Crystal & Symmetry & System & Theory & Remark & Result \\
\hline
anatase TiO2 & I41/amd & Bi on Ti's site, net spin 1 μB at charge 0 and 0 μB at charge -1 & HSE06 & one charge is never the lowest (negative U); the host also self-traps holes; such values missed their lab check & emission width at 0 K (hole capture at charge -1) 0.54 eV \\
gaseous MoCl5(SMe) & - & name: pentachloro(methanethiolato)molybdenum & G0W0@ωB97X-D3(BJ)//ωB97X-D3(BJ) & not checked against measurements; spin-contaminated & binding energy of occupied level 19 (counted from the highest, with levels of like energy grouped) 21.0 eV; binding energy of occupied level 20 (counted from the highest, with levels of like energy grouped) 21.7 eV; binding energy of occupied level 21 (counted from the highest, with levels of like energy grouped) 24.4 eV; binding energy of occupied level 22 (counted from the highest, with levels of like energy grouped) 24.7 eV; binding energy of occupied level 23 (counted from the highest, with levels of like energy grouped) 25.1 eV; binding energy of occupied level 24 (counted from the highest, with levels of like energy grouped) 25.7 eV \\
the reaction MoO2Cl2* → MoO2Cl* + Cl* on Si-terminated Mo3Si(110) precovered with 5.9 I per nm² & - & 1.35 nm² cell & harmonic transition-state theory on r²SCAN+rVV10//rev-vdW-DF2 & the same calculation in rev-vdW-DF2 missed its lab check on clean surfaces' barriers; the barrier may be far too high, as the path may not begin at the reactant's lowest pose; the layer rearranges into a higher form than its reference, and a lower one may exist; may be too fast, as any rise to the separated fragments isn't counted & log10 of the forward rate constant in s⁻¹ (200 °C) 1.1; log10 of the forward rate constant in s⁻¹ (300 °C) 3.0; log10 of the forward rate constant in s⁻¹ (400 °C) 4.4; log10 of the reaction probability per collision from the gas (300 °C, if the layer doesn't block it) -9.2 \\
reaction ScCp3* → Sc(cyclo[CCHCHCHCH])Cp2* + H* on Sc/Si-terminated ScSi(010) (axes c < a < b) & - & - & harmonic transition-state theory on optB88-vdW//rev-vdW-DF2 & the same calculation in rev-vdW-DF2 missed its lab check on barriers; an adsorbate's ring lies on the surface, and has nearly left its metal & log10 of the forward rate constant in s⁻¹ (200 °C) 10.1; log10 of the forward rate constant in s⁻¹ (300 °C) 10.6; log10 of the forward rate constant in s⁻¹ (400 °C) 10.9; log10 of the backward rate constant in s⁻¹ (300 °C, per site at unit coverages) 2.5 \\
Mg/Sn co-substituted GaN in the layered hexagonal phase, kept flat, with cation-site fractions of 4.17% and 4.17%, respectively & - & stress-free, one quasi-random Ga44Mg2Sn2N48 cell & r²SCAN+rVV10 & not checked against measurements & energy relative to the wurtzite phase 450.3 meV per formula unit \\
α-alumina & R$\bar{3}$c, no. 167 & (Zn$_\text{Al}$–Zn$_\text{Al}$) defect complex, charge -1, spin 1/2, about C1 symmetry, nucleus: Al with 6 O at 1.86 to 1.97 Å, 1.86 Å from the atom with the most spin & r²SCAN on HSE06 geometries & HSE06, which gave the structure, may spread the hole too far & quadrupole coupling eQVzz/h of ²⁷Al -1.37 MHz; net spin on the atom (in its Voronoi cell) -0.003 electrons \\
silicon (Si) & - & Cl$_\text{Si}$, charge 0, spin 1/2, about C1 symmetry, nucleus: Si with 4 Si at 2.35 to 2.36 Å, 6.82 Å from the atom with the most spin & HSE06 & may be spin-contaminated; rough, as it's sensitive to the k-mesh; the isotropic part lacks core polarization & principal ²⁹Si hyperfine value (smallest in size) -40.8 MHz; principal ²⁹Si hyperfine value (middle in size) -43.2 MHz; principal ²⁹Si hyperfine value (largest in size) -51.0 MHz \\
4H-silicon carbide & P6$_{3}$mc, no. 186 & (H$_\text{i}$–V$_\text{Si}$) defect complex, on the quasi-cubic site of Si, net spin 1 μB at charge -2 and 0 μB at charge -3 & DD-r²SCAN & such values missed their lab check & emission width at 0 K (hole capture at charge -3) 0.39 eV \\
rutile TiO2 with 1 Be for Ti and 2 Sb for Ti in 16 formula units & - & lowest arrangement found, stress-free, space group P1 & r²SCAN+rVV10 & not checked against measurements; the rutile cell is partly reconstructed; the rutile cell can't hold a distortion that may lower it & largest displacement of O from its ideal site 0.27 Å \\
bare Ru(0001) & - & C atom (bonded to 3 H and C; one of 2 alike) of intact adsorbed HNEt2, coverage 0.99 per nm² & RPBE ΔSCF on r²SCAN+rVV10 geometries & its lab check passed, but had no case like this & core-level C 1s binding energy (from the Fermi level, calibrated to one measured line) 284.71 eV \\
reaction of SiH$_{2}$I$_{2}$ with Si$_{2}$Cl$_{6}$ to form SiH$_{2}$ISiCl$_{3}$ and SiCl$_{3}$I in the gas phase & - & - & ωB97X-D3(BJ) & - & reaction entropy at 298 K and 1 bar 13.6 J/(mol K); zero-point contribution to the reaction enthalpy -0.8 kJ/mol \\
amorphous In-Ga oxide (In:Ga = 3:1) & - & O atom (bonded to 4 In; 2.86 Å from the defect) at interstitial H (charge -1; as H on metal; nearest metals In at 1.8 Å, In at 2.1 Å, In at 2.8 Å, In at 2.9 Å and In at 3.5 Å) & HSE06 on r²SCAN geometries & such values missed their lab check; a learned potential made the glass; usually not the lowest form at this charge & quadrupole coupling C_Q of ¹⁷O 1.96 MHz \\
h-boron nitride & P6$_{3}$/mmc, no. 194 & (O$_\text{N}$–Mg$_\text{B}$) defect complex, at the measured lattice, charge 0 & r2SCAN & - & Bader charge of N (one atom 1.9 Å from the defect's centre) -2.20 e; Bader charge of N (one atom 2.0 Å from the defect's centre) -2.20 e; Bader charge of B (one atom 2.1 Å from the defect's centre) 2.26 e; Bader charge of B (one atom 2.2 Å from the defect's centre) 2.26 e; Bader charge of B (mean over 2 atoms 2.6 Å from the defect's centre) 2.21 e; Bader charge of N (mean over 2 atoms 2.7 Å from the defect's centre) -2.22 e \\
zircon-type hafnium silicate & - & Sc$_\text{Hf}$, charge +1, spin 1, about C1 symmetry, nucleus: O with 1 Si at 1.60 Å, 1 Hf at 2.19 Å and 1 Sc at 2.29 Å, 2.73 Å from the atom with the most spin & HSE06 & a lower, rearranged state exists; the sign means little, as η is near 1 & quadrupole coupling eQVzz/h of ¹⁷O 3.04 MHz; field-gradient asymmetry η 0.93 \\
amorphous In-Ga mixed oxide with a molar In-to-Ga ratio of 1:2 & - & O atom (bonded to 1 In and 2 Ga; 3.19 Å from the defect) at interstitial H (charge -1; as a hydroxyl; nearest metals Ga at 2.5 Å, In at 2.7 Å, Ga at 2.8 Å, Ga at 3.0 Å and In at 3.1 Å) & r2SCAN & such values missed their lab check; a learned potential made the glass; metals trap two of the electrons, and in HSE06 such forms are almost never as stable as charge +1 & quadrupole coupling C_Q of ¹⁷O 4.63 MHz; field-gradient asymmetry η 0.66 \\
a-HfO$_{2}$/a-In$_{3}$GaZn$_{2}$O$_{8}$ stack & - & Hf atom (bonded to 7 O at 2.05 to 2.32 Å; bonded to the added O; 3.2 Å into the amorphous HfO2 from the interface) at interstitial O (charge 0; 2.8 Å into the amorphous HfO2 from the interface) in a stack & HSE06 ΔSCF & atoms' shifts narrowly missed their lab check; one small model of the interface; includes a wider rearrangement of the stack; atoms move off their sites; the frozen core made Hf's shifts 21% too large in test molecules & core-level Hf 4f binding-energy shift (relative to the same atom without the defect) -0.04 eV \\
interstitial F in amorphous Ga-Zn oxide (Ga:Zn = 1:2) & - & mean over sites, Fermi level at the conduction band minimum, against ½F2 & HSE06 (relaxed in HSE06) & a learned potential made the glass; not checked against measurements & formation energy (charge -1) -3.59 eV \\
reaction of adsorbed MoOF$_{4}$ with adsorbed Si to give adsorbed MoOF$_{3}$ and adsorbed SiF on Mo(110) pre-covered with 10.7 Si atoms per nm² & - & 1.12 nm² cell & harmonic transition-state theory on optB88-vdW//rev-vdW-DF2 & the same calculation in rev-vdW-DF2 missed its lab check on clean surfaces' barriers; an adsorbed state may be short-lived; a lower path, on which other bonds change too, may exist; the barrier may be too low, as DFT didn't follow the whole path; DFT didn't follow the whole path; may be too fast, as any rise to the separated fragments isn't counted & log10 of the forward rate constant in s⁻¹ (200 °C, per site at unit coverages) 6.5; log10 of the forward rate constant in s⁻¹ (300 °C, per site at unit coverages) 7.5; log10 of the forward rate constant in s⁻¹ (400 °C, per site at unit coverages) 8.2 \\
bare (110) face of In$_{0.5}$Ga$_{0.5}$As & - & I atom (in H2ISi; bonded to Si) of reacted SiH2I2 (split into H2ISi (on As) and I (on In)), coverage 0.69 per nm² & PBEsol ΔSCF on r²SCAN+rVV10 geometries & not checked against measurements; the alloy is an ordered stand-in; other products may be lower & core-level I 3d5/2 binding-energy shift (relative to I bonded to Si in gaseous SiH2I2) -1.41 eV \\
H-occupied O vacancy in amorphous Sn-Zn oxide with Sn:Zn = 2:1 & - & - & r2SCAN & a learned potential made the glass; not checked against measurements & standard deviation over sites of the reaction energy per H of filling the vacancy from H2 gas (charge 0 when empty and +1 when filled, Fermi level at the conduction band minimum) 0.47 eV; standard deviation over sites of the reaction energy per H of filling the vacancy from H2 gas (charge +2 when empty and +1 when filled, Fermi level at the conduction band minimum) 0.31 eV \\
polar orthorhombic (Pca21) Hf$_{0.5}$Zr$_{0.5}$O$_{2}$ with Al on 6.25% of the cation sites and H on 3.12% of the anion sites & - & stress-free, one quasi-random Hf15Zr15Al2O62H2 cell & HSE06 & - & mean static permittivity (at fixed strain) 23.1; static permittivity along the long axis a (at fixed strain) 19.3; static permittivity along b (at fixed strain) 24.8; static permittivity along the polar axis c (at fixed strain) 25.2 \\
near-interface dangling-bond defect on a Si atom bonded to two other Si atoms and one O, in Al-doped HfO$_{2}$/SiO$_{2}$ on (001) silicon & - & 0.4 Å into the Si from interface 4, the lower (001) face of Si against SiO2, total charge 0, reaction: Si• + H2 → Si-H + H & HSE06 & one path at one site in one model; the released atom ends up bonded, not free; an end point may not be fully relaxed; this method missed its lab check & reverse barrier 0.94 eV \\
gallium nitride (GaN) & - & (Mg$_\text{Ga}$–Fe$_\text{Ga}$) defect complex, charge -1, spin 5/2, about Cs symmetry, nucleus: Ga with 4 N at 1.91 to 1.96 Å, 3.16 Å from the atom with the most spin, mean of 2 alike & HSE06 & - & quadrupole coupling eQVzz/h of ⁶⁹Ga -9.78 MHz; field-gradient asymmetry η 0.33; net spin on the atom (in its Voronoi cell) 0.013 electrons; net s spin on the atom (in its PAW sphere) 0.002 electrons; net p spin on the atom (in its PAW sphere) 0.008 electrons; net d spin on the atom (in its PAW sphere) 0.005 electrons \\
glassy HfO$_{2}$ & - & reaction Hf-O + H2S → Hf-SH + H-O of one molecule with one Hf-O bond, at one 2.08 Å bond picked for a low transition state and for a low product, with the attacked Hf bonded to 6 O, and the leaving O to 3 Hf at angles of 106° and 147° to the bond & PBE0-D3(BJ) on r²SCAN+rVV10 geometries & a learned potential made the glass; the attacked bond doesn't fully break & calculated gap of the cell at Γ (in the product) 5.89 eV \\
short-circuited WN(0001)/Al$_{0.86}$Sc$_{0.14}$N(0001)/WN(0001) capacitor with a wurtzite film and W-terminated electrodes & - & 8 cation planes thick, ordered alloy with zigzag chains of the rarer cation, NiAs-type WN strained to fit the film, abrupt single-domain model & LDA on r²SCAN+rVV10 geometries & the same calculation in r2SCAN+rVV10 missed its lab check; includes any change in the interface's bonding & change in the electron barrier on polarization switching (pointing away from the electrode minus toward it) -0.69 eV \\
wurtzite ZnO with In on 8.33% of the cation sites and compensating vacancies on 4.17% of the cation sites & - & stress-free, one quasi-random Zn42In4O48 cell & r2SCAN & the same calculation in r2SCAN+rVV10 missed its lab check & optical permittivity perpendicular to c 4.38; optical permittivity along c 4.43 \\
amorphous GeSe2 & - & reaction Ge-Se + H2O → Ge-OH + H-Se of one molecule with one Ge-Se bond, at one 2.4 Å bond picked as typical, with the attacked Ge bonded to 4 Se, and the leaving Se to 2 Ge at an angle of 101° to the bond & r²SCAN on r²SCAN+rVV10 geometries & barely checked against measurements; a learned potential made the glass; probably about 0.2 eV too low, to judge by coupled cluster on molecules; the highest of 2 saddles & transition-state energy (relative to the free gas and the empty glass) 1.20 eV; activation barrier (from the molecule's lowest state beside the bond) 1.43 eV \\
intermediate of the gas-phase ligand exchange Ta((CH3)3CN)(N(CH3)2)3 + SiH2I2 → Ta((CH3)3CN)(N(CH3)2)2I + SiH2IN(CH3)2 & - & singlet, with both the old and the new bonds & ωB97X-D3(BJ) & - & Ta-N distance (bond that the reaction breaks) 2.23 Å; Ta-N Mayer bond order (bond that the reaction breaks) 0.49; Si-I distance (bond that the reaction breaks) 2.52 Å; Si-I Mayer bond order (bond that the reaction breaks) 0.87; Ta-I distance (bond that the reaction forms) 2.94 Å; Ta-I Mayer bond order (bond that the reaction forms) 0.49 \\
aqueous [As(H$_{2}$PO$_{4}$)$_{2}$(OH)] complex & - & trigonal pyramidal, singlet, ligand bound by 2 phosphoryl O, protonated at phosphoryl O ×4; ligand, in any protonation state: phosphate & ωB97M-V/SMD//B3LYP-D4 with no outer waters & - & intrinsic atomic orbital charge on As 1.48 e; mean intrinsic atomic orbital charge per H2PO4 ligand -0.53 e; intrinsic atomic orbital charge on the hydroxide ligand -0.42 e; intrinsic atomic orbital charge on the most positive H 0.453 e \\
adsorbed Cr monomer at a type-B step (triangular microfacet) on Pd(111) & - & - & transition-state theory on r²SCAN+rVV10 with PBEsol's prefactor & this method missed its lab check on barriers; the adatom is metastable, as it's lower once it enters or rearranges the surface; the slab's magnetism may be an artefact; only a scale, as the barrier is under 3 kT & rate per path of hopping on the terrace (25 °C) 2.2e+11 s⁻¹; rate per path of hopping on the terrace (100 °C) 3.5e+11 s⁻¹; rate per path of hopping on the terrace (250 °C) 6e+11 s⁻¹; rate per path of hopping on the terrace (400 °C) 8e+11 s⁻¹ \\
gas-phase conversion of Mo(CH$_{2}$CHCH$_{2}$)$_{4}$ to Mo(CH$_{2}$CHCH$_{2}$)$_{3}$(HCOO) via protonolysis by HCOOH with release of CH$_{3}$CHCH$_{2}$ & - & - & ωB97X-D3(BJ) & - & activation entropy at 298 K and 1 bar (from separated reactants, singlet path) -150.5 J/(mol K); zero-point contribution to the activation enthalpy (from separated reactants, singlet path) -12.5 kJ/mol \\
amorphous In-Ga-Zn-O (In:Ga:Zn = 1:3:6) & - & Zn atom (bonded to 4 O; 3.70 Å from the defect) at interstitial H (charge +1; as a hydroxyl; nearest metals Zn at 2.5 Å, Zn at 2.5 Å, Zn at 2.6 Å, Ga at 3.1 Å and In at 3.6 Å) & r2SCAN & such values missed their lab check; a learned potential made the glass; includes a lasting rearrangement of the glass & quadrupole coupling C_Q of ⁶⁷Zn 28.8 MHz; field-gradient asymmetry η 0.26 \\